DFT results

Compound; Space group; Theory; Remark; Energy relative to the R32 phase [meV per atom]
CuAg3Se2; Ibam; vdW-DF3-opt1; doubtful: it includes the strain energy of another functional's geometry; 2.37